First-principles data

Compound, Symmetry, System, Functional, Remark, Unstable stacking fault energy (relaxed only along the normal) [mJ/m²], Fault energy after the whole slip (relaxed only along the normal) [mJ/m²]
SiC, No. 186, "glide on (0001) with slip vector 1/3[-1100], 4H, glide-set plane, out-of-plane strain ε_⊥ = −3% (compressive), enthalpy at the corresponding fixed stress", PBEsol on r²SCAN geometries, not checked against measurements, 3244, 25.0